crystal & space group & method & computed band gap with SOC [eV] \\
\hline
SrCa$_{3}$Au$_{4}$ & P4/mmm & r2SCAN & 0.00 \\
Gd2HgC2 & C2/c & r2SCAN & 0.00 \\
MgZr$_{2}$Pt & P4mm & r2SCAN & 0.00 \\
LaIrGeO & P4/nmm & r2SCAN & 0.00 \\
In2SnTe2 & C2/m & HSE06 & 0.00 \\
VRhPdAu & P4mm & r2SCAN & 0.00 \\
V6GeSb & Pm-3 & r2SCAN & 0.00 \\
Na$_{2}$CaZnBi$_{2}$ & Pmc2$_{1}$ & HSE06 & 0.00 \\
MoPdPt$_{4}$ & C2/m & r2SCAN & 0.00 \\
Cu$_{6}$ZnFe$_{2}$Sn$_{3}$S$_{12}$ & I-4 & HSE06 & 1.39 \\
Zr$_{2}$Co$_{3}$Pt & R-3m & r2SCAN & 0.00 \\
WMo$_{2}$Al & P4$_{2}$/mmc & r2SCAN & 0.00 \\
FeIr$_{6}$Ga & P4/mmm & r2SCAN & 0.00 \\
Ca$_{2}$LaSnN & P4/mmm & HSE06 & 0.00 \\
Ca2ZnBi2 & Ibam & HSE06 & 0.00 \\
Ag$_{5}$BiO$_{5}$ & C2/m & HSE06 & 0.00 \\
Sr2PdAuIn4 & Amm2 & r2SCAN & 0.00 \\
WMo3Te2Se4S2 & P3m1 & HSE06 & 0.00 \\
Pt$_{7}$SnSb$_{2}$ & I4/mmm & r2SCAN & 0.00 \\
Tl$_{4}$Ce$_{3}$MnS$_{8}$ & R-3m & r²SCAN+rVV10 & 0.00 \\
Hf$_{2}$W$_{3}$Si$_{4}$ & P2$_{1}$/c & r2SCAN & 0.00 \\
Ta$_{2}$V$_{3}$Mo$_{6}$ & C2/m & r2SCAN & 0.00 \\
Rb2U2TiS6 & C2/m & r²SCAN+rVV10 & 0.00 \\
CrMnIr$_{2}$ & P4/mmm & r2SCAN & 0.00 \\
La$_{7}$Pt$_{4}$Au & Cm & r2SCAN & 0.00 \\
monoclinic UK$_3$Rb$_2$S$_6$ & C2/m, No. 12 & r²SCAN+rVV10 & 0.00 \\
Ca$_{6}$Au$_{5}$Ge & Cmmm & r2SCAN & 0.00 \\
Hf$_{8}$MoPt$_{2}$ & C2/m & r2SCAN & 0.00 \\
PdPtZnGa & F-43m & r2SCAN & 0.00 \\
BaInBi$_{2}$ & C2/c & r²SCAN+rVV10 & 0.00 \\
Ba$_{2}$PaNpO$_{6}$ & Fm-3m & r2SCAN & 0.00 \\
Y4Ni2SnGe4 & C2/m & r2SCAN & 0.00 \\